amorphous WO3 with 4.1 OH per nm² (a model of tungsten's native oxide), reaction [C4H10O3P]* + Ru(tmm)(CO)3 → [C4H10O3P]Ru(tmm)(CO)2* + CO (Ru(tmm)(CO)3 = tricarbonyl(trimethylenemethane)ruthenium) at a full inhibitor layer of butylphosphonic acid (bound by BuPO3H2 + OH* → PC4H10O3* + H2O; 1.4 per nm²), 1.46 nm² cell by HSE06-D3(BJ)//r2SCAN+rVV10 (remark: not checked against measurements; from a constrained structure, not a true saddle; its electronic state is in doubt; may be too low, as electrons probably enter the slab's coarsely sampled conduction band; one patch of a glass that a learned potential made) -> transition-state energy (relative to the separated reactants) 1.68 eV, activation barrier (from the adsorbed state) 2.51 eV
monoclinic HfO2 [P21/c], interstitial Co, in its lowest form at each charge by HSE06 (remark: the supercell may bias an open shell's anisotropy; not checked against measurements) -> change in formation energy at a hydrostatic volume change of -1.5% (charge +1, Fermi level at the valence band top) 113 meV, change in formation energy at a hydrostatic volume change of +1.5% (charge +1, Fermi level at the valence band top) -122 meV, change in formation energy at -2% biaxial strain in the (001) plane (charge +1, Fermi level at the valence band top) 172 meV, change in formation energy at +2% biaxial strain in the (001) plane (charge +1, Fermi level at the valence band top) -193 meV, change in formation energy at -1% strain under uniaxial stress along [100] (charge +1, Fermi level at the valence band top) 24 meV, change in formation energy at +1% strain under uniaxial stress along [100] (charge +1, Fermi level at the valence band top) -27 meV
Al(CH3)3Cl* dissociation to Al(CH3)2Cl* + CH3* on Al3Ta(110)-Al by r2SCAN+rVV10//rev-vdW-DF2 (remark: the same calculation in rev-vdW-DF2 missed its lab check; an earlier saddle may be higher) -> activation barrier from the adsorbed reactant 0.40 eV
rutile TiO2 supercell (16 formula units) containing 1 oxygen vacancy and 2 Al substituting for Ti, lowest arrangement found, (100) film at 0% biaxial strain, space group Cm, the ideal rutile cell's axes by PBEsol (remark: not checked against measurements; functionals give different space groups) -> lattice constant a 4.580 Å, lattice constant b 4.580 Å, lattice constant c 2.933 Å, volume per formula unit 30.76 Å³, largest deviation of a cell angle from 90° 1.1 degrees
beta-trisilicon tetranitride, Ti interstitial (Ti_i), charge +2, spin 1, about S6 symmetry, nucleus: N with 3 Si at 1.73 to 1.75 Å, 3.25 Å from the atom with the most spin, mean of 6 alike by r2SCAN on HSE06 geometries -> quadrupole coupling eQVzz/h of ¹⁴N -2.13 MHz, net spin on the atom (in its Voronoi cell) 0.010 electrons
4H-carborundum, Ti interstitial (Ti_i), 4H polytype, charge +2, spin 1, about C3v symmetry, nucleus: C with 4 Si at 1.85 to 1.89 Å, 3.96 Å from the atom with the most spin, mean of 3 alike by PBEsol on HSE06 geometries -> isotropic ¹³C hyperfine coupling a 8.90 MHz, axial ¹³C hyperfine coupling b (A∥ = a + 2b) 0.70 MHz, net spin on the atom (in its Voronoi cell) 0.012 electrons
lone Ru adatom at a B step of Ru(0001) whose edge carries Al in every third site, the step having a triangular microfacet by r2SCAN+rVV10 (remark: this method missed its lab check on metal adatoms; the program warned about an electronic state; functionals disagree on its spin; the slab's magnetism may be an artefact; the added element's arrangement is assumed) -> adsorption energy at the step's foot, from the free atom (negative if bound) -5.801 eV
Si(SiH3)F2-SiH3 + CH3CO3H reaction (aqueous Si-Si oxidation, cluster model of Si), stepwise oxidative pathway, 1 M etchant, 3 added explicit waters by LC-ωPBE-D3(BJ)/SMD//B3LYP-D4 (remark: this method missed its lab check; the change with temperature is unreliable) -> log10 of the Eyring rate per bond in s⁻¹ (80 °C, 1 mol/L of etchant) 0.3
amorphous In-Ga-Zn oxide (In:Ga:Zn = 2:2:1), O atom (bonded to 2 In and 2 Ga at 1.88 to 2.45 Å), defect-free, quenched sample 6 by HSE06 on r2SCAN geometries (remark: such values missed their lab check; a learned potential made the glass) -> quadrupole coupling C_Q of ¹⁷O 4.56 MHz
amorphous indium gallium oxide with an atomic In:Ga ratio of 3:1, O atom (neighbours Ga at 2.00 Å (which has 5 O), In at 2.09 Å (5 O), In at 2.14 Å (6 O), In at 2.18 Å (5 O)), undefected host, quenched structure no. 1, broadening width 1 eV, energies corrected to reproduce the experimental peak in ZnO by r2SCAN with a full core hole (remark: such values missed their lab check; a learned potential made the glass) -> onset of the O K-edge absorption (where the cross-section reaches 0.25 Mb) 531.80 eV, centroid of the O K-edge absorption (over 528 to 548 eV) 538.77 eV, peak energy of the O K-edge absorption (1st of 3 peaks) 533.4 eV, peak energy of the O K-edge absorption (2nd of 3 peaks) 537.9 eV, peak energy of the O K-edge absorption (3rd of 3 peaks) 541.0 eV
α-cristobalite SiO2(101) with a single-silanol surface concentration of 4.9 × 10¹⁴ cm⁻², reaction O-SiH2I* + H → O-SiH2* + HI (ligand's removal by a hydrogen atom; following O-H* + SiH2I2 → O-SiH2I* + HI; the grafted Si is bonded to one O of the surface), 1.63 nm² surface cell by HSE06-D3(BJ)//r2SCAN+rVV10 (remark: not checked against measurements) -> reaction energy (from the separated reactants to the separated products) 0.46 eV
H/Al(100) with 18.9 H atoms nm⁻² adsorbed on the originally clean surface, surface unit cell of 1.27 nm² by r2SCAN+rVV10 (remark: this method missed its lab check on level shifts) -> work function 4.22 eV, change in work function from the unmodified surface -0.20 eV